Within PBE, GaAl2N3 (P3m1) (-3% biaxial strain parallel to (0001)) is found to have a mean electron effective mass of 0.30 m_e.
Sn2ZrSiO6 (Amm2) (on the lattice of Ge2ZrSiO6) was studied in PBE, where its mean electron effective mass equals 0.38 m_e.
Mo4SSe7 (P3m1) (+2% biaxial strain in the (0001) plane) was studied in GFN1-xTB (tight binding), where its mean electron effective mass equals 0.76 m_e.
Within PBE, Y2Sc2GaN5 (R3m) is found to have a mean electron effective mass of 0.28 m_e.
anti-K2NiF4-type Ba4As2O was studied in PBE, where its mean electron effective mass equals 0.19 m_e.
SnSiC2 (P3m1) was studied in PBE, where its mean electron effective mass equals 0.33 m_e.
Zn2SeTe (P3m1) was studied in LAK, where its mean electron effective mass equals 0.14 m_e.
Cd2Zn6S7Se (Cm) was studied in PBEsol+D3(BJ), where its mean electron effective mass equals 0.16 m_e.
lead zirconate titanate 50/50 (Amm2) was studied in r2SCAN (remark: doubtful), where its mean electron effective mass equals 1.04 m_e.
SrAs2O6 (P-31m) was studied in PBEsol, where its mean electron effective mass equals 0.45 m_e.
CsRbH2 (P4/mmm) was studied in PBE, where its mean electron effective mass equals 0.50 m_e.
orthorhombic-II hafnium(IV) oxide (at 1.5 gigapascals) was studied in PBE, where its mean electron effective mass equals 0.93 m_e.
Within TASK, InGaAlP3 (P3m1) (-1% biaxial strain parallel to (0001)) is found to have a mean electron effective mass of 0.39 m_e.
Within PBEsol, AgCu3O2 (R-3m) is found to have a mean electron effective mass of 0.79 m_e.
Zn2GaAl3O8 (Cm) was studied in vdW-DF-C09, where its mean electron effective mass equals 0.29 m_e.
Zr2HfGeO8 (Cm) was studied in r2SCAN, where its mean electron effective mass equals 0.99 m_e.
Within PBEsol, RbLuO2 (R-3m) is found to have a mean electron effective mass of 0.35 m_e.
Within r2SCAN, YSc2N3 (P21/m) (remark: doubtful) is found to have a mean electron effective mass of 0.23 m_e.
Within PBE+D3, AgZn2GaO4 (P2/m) is found to have a mean electron effective mass of 0.35 m_e.
GeSiO4 (P-6m2) was studied in r2SCAN, where its mean electron effective mass equals 0.54 m_e.
Within GLLB-SC, alpha-LiH2N (at 4 gigapascals) is found to have a mean electron effective mass of 0.60 m_e.
Within PW91, GaAlN2 (Pmn2_1) (+1.5% biaxial strain parallel to (100)) is found to have a mean electron effective mass of 0.25 m_e.
Within PBEsol, WMoTe4 (P-6m2) is found to have a mean electron effective mass of 0.44 m_e.
Within r²SCAN+D3(BJ)-ATM, Mg2CdZn2O5 (Imm2) is found to have a mean electron effective mass of 0.28 m_e.